{"formula": "TiB₂ (titanium diboride)", "sg": "P6/mmm", "case": "slip by 1/3[21̄1̄0] on the (011̄1) plane, interlayer distance across the slip plane: 1.35 Å", "xc": "RPBE on r2SCAN geometries", "remark": "not checked against measurements", "unstable stacking fault energy (relaxed only along the normal) [mJ/m²]": 4437}
{"formula": "PdCu₃", "sg": "Pm3̄m", "case": "slip by 1/6[112̄] on the (111) plane, interlayer distance across the slip plane: 2.12 Å", "xc": "r2SCAN", "remark": "not checked against measurements", "unstable stacking fault energy (relaxed only along the normal) [mJ/m²]": 185, "fraction of the slip at the energy's maximum (relaxed only along the normal)": 0.57, "greatest restoring stress (relaxed only along the normal) [GPa]": 3.44, "fault energy after the whole slip (relaxed only along the normal) [mJ/m²]": 127}
{"formula": "CdTe (cadmium(II) telluride)", "sg": "F4̄3m", "case": "slip by 1/2[11̄0] on the (111) plane, shuffle-set slip, ε_zz = −3% (z along the slip-plane normal), with the work term for the corresponding constant stress", "xc": "HSE06 on r2SCAN geometries", "remark": "not checked against measurements", "unstable stacking fault energy (also relaxed sideways) [mJ/m²]": 391}
{"formula": "SiC (carborundum)", "sg": "P6₃mc", "case": "slip by 1/3[1̄21̄0] on the (101̄0) plane, interlayer distance across the slip plane: 1.78 Å", "xc": "LDA on r2SCAN geometries", "remark": "not checked against measurements", "unstable stacking fault energy (relaxed only along the normal) [mJ/m²]": 3970}
{"formula": "MoC (molybdenum monocarbide)", "sg": "P6̄m2", "case": "slip by 1/3[112̄0] on the (0001) plane", "xc": "LDA on r2SCAN geometries", "remark": "not checked against measurements", "unstable stacking fault energy (relaxed only along the normal) [mJ/m²]": 4047}
{"formula": "Ti (titanium)", "sg": "P6₃/mmc", "case": "slip by 1/3[11̄00] on the (0001) plane", "xc": "r2SCAN", "remark": "not checked against measurements; this method probably overstates the magnetism", "unstable stacking fault energy (relaxed only along the normal) [mJ/m²]": 462, "fraction of the slip at the energy's maximum (relaxed only along the normal)": 0.74, "greatest restoring stress (relaxed only along the normal) [GPa]": 6.68, "fault energy after the whole slip (relaxed only along the normal) [mJ/m²]": 343}
{"formula": "InAs (indium monoarsenide)", "sg": "F4̄3m", "case": "slip by 1/2[11̄0] on the (111) plane, shuffle-set slip, ε_zz = −3% (z along the slip-plane normal), with the work term for the corresponding constant stress", "xc": "LDA on r2SCAN geometries", "remark": "not checked against measurements", "unstable stacking fault energy (also relaxed sideways) [mJ/m²]": 620}
{"formula": "C (carbon)", "sg": "Fd3̄m", "case": "slip by 1/2[11̄0] on the (111) plane, shuffle set, free-hole concentration of 2×10²⁰ cm⁻³", "xc": "HSE06 on r2SCAN geometries", "remark": "not checked against measurements", "unstable stacking fault energy (relaxed only along the normal) [mJ/m²]": 10009}
{"formula": "AuCu₃", "sg": "Pm3̄m", "case": "slip by 1/6[112̄] on the (111) plane, interlayer gap 2.12 Å at the cut, equibiaxial tensile strain of 2% within the slip plane", "xc": "LDA on r2SCAN geometries", "remark": "not checked against measurements", "unstable stacking fault energy (relaxed only along the normal) [mJ/m²]": 246, "fault energy after the whole slip (relaxed only along the normal) [mJ/m²]": 208}
{"formula": "ZnO (zinc monoxide)", "sg": "P6₃mc", "case": "slip by 1/3[1̄21̄0] on the (101̄0) plane, cut between planes with d = 1.87 Å, hole carrier density 2×10²⁰ cm⁻³", "xc": "HSE06 on r2SCAN geometries", "remark": "not checked against measurements", "unstable stacking fault energy (relaxed only along the normal) [mJ/m²]": 1212}
{"formula": "CoAl (cobalt monoaluminide)", "sg": "Pm3̄m", "case": "[001](110) slip, 3% compressive strain normal to the plane, including the work done against the constant normal stress", "xc": "RPBE on r2SCAN geometries", "remark": "not checked against measurements", "unstable stacking fault energy (relaxed only along the normal) [mJ/m²]": 2199}
{"formula": "ScN", "sg": "Fm-3m", "case": "slip by 1/2[1-10] on (110)", "xc": "LDA on r2SCAN geometries", "remark": "not checked against measurements", "unstable stacking fault energy (relaxed only along the normal) [mJ/m²]": 1749}
{"formula": "Pd (palladium)", "sg": "Fm3̄m", "case": "slip by 1/2[11̄0] on the (111) plane", "xc": "LDA on r2SCAN geometries", "remark": "not checked against measurements", "unstable stacking fault energy (also relaxed sideways) [mJ/m²]": 270}
{"formula": "TiSi₂ (titanium disilicide)", "sg": "Cmcm", "case": "[100](001) slip, slip between atomic layers separated by 1.78 Å, b > c > a", "xc": "RPBE on r2SCAN geometries", "remark": "not checked against measurements", "unstable stacking fault energy (relaxed only along the normal) [mJ/m²]": 1703}
{"formula": "GaAs", "sg": "F-43m", "case": "slip by 1/6[11-2] on (111), in the glide set, with 2×10²⁰ free electrons per cm³", "xc": "PBEsol on r2SCAN geometries", "remark": "not checked against measurements", "unstable stacking fault energy (relaxed only along the normal) [mJ/m²]": 1300, "fault energy after the whole slip (relaxed only along the normal) [mJ/m²]": 48.5}
{"formula": "ZnS (zinc monosulfide)", "sg": "F4̄3m", "case": "slip by 1/2[11̄0] on the (111) plane, shuffle set, free-hole concentration of 10×10²⁰ cm⁻³", "xc": "PBEsol on r2SCAN geometries", "remark": "not checked against measurements", "unstable stacking fault energy (also relaxed sideways) [mJ/m²]": 809}